DFT results

crystal; symmetry; system; theory; remark; result
Zr2TiN; Immm; -; DFT (r2SCAN); -; phonon-limited resistivity at 300 K along the most conductive direction (r2SCAN, with any spin-orbit correction) 21.87 uOhm cm
Cs8AuTl6In5; R-3c; -; r²SCAN+rVV10; -; compression modulus 12 GPa
Cd2Ga4SiP4S4; P-4; -; DFT (r2SCAN); -; E_f -0.58 eV/atom
Cs2RbBiTe3; Pnma; -; r²SCAN+rVV10; -; net magnetization 0.00 μ_B/atom
Bi2O3F; Pn-3m; -; r²SCAN+rVV10; -; net magnetization 0.14 μ_B/atom
HoGa2; P6/mmm; -; phonons alone in r²SCAN, at 300 K; -; r2SCAN electron mean free path at 300 K 5.5 nm
(NO)(AsF6); P1; -; r²SCAN+rVV10; -; volume per atom 12.1 Å3/atom
Al8C5S2; P-3m1; -; hybrid DFT (HSE06); -; calculated electronic band gap 2.15 eV
BeInAlS4; I-4; -; DFT (r2SCAN); -; E_f -1.06 eV/atom
rock-salt YbO; -; temperature: 600; Boltzmann equation in the hybrid HSE06; -; "average lattice thermal conductivity at 600 K from the Boltzmann transport equation (HSE06) 5.17 W/mK; lattice contribution to the thermal conductivity at 600 K, minimized over direction (Boltzmann equation, HSE06 hybrid functional) 5.17 W/mK; κL,max/κL,min at 600 K (HSE06, BTE) 1.00; average fractional linewidth Γ/ω at T = 600 K from the HSE06 phonon BTE 7.20 %; wave-like tunneling fraction of κL at 600 K from the Boltzmann transport equation with HSE06 3.00 %"
TiTa4Fe6Sb5; I-4; -; DFT (r2SCAN); -; compression modulus 178 GPa
TiCd2Sb; P4/nmm; -; DFT (r2SCAN); the magnetic order is undecided; net magnetization 0.20 μ_B/atom
La4PdTe4; P-43m; no spin; DFT (r2SCAN); -; "shear modulus of elasticity 20.6 GPa; modulus of elasticity in tension 55.1 GPa"
Pd3SnO8; P2/m; -; hybrid DFT (HSE06); -; calculated electronic band gap 2.72 eV
TiVSi4; F222; -; DFT (r2SCAN); -; compression modulus 166 GPa
Cu4WO5; I-4; -; r²SCAN+U; -; calculated min. direct gap 0.92 eV